Computed values

Formula & Symmetry & Theory & Average DOS within approximately ±0.4 eV of the Fermi level [states/eV per atom] \\
\hline
RuHfGe & #62 & WC & 0.446 \\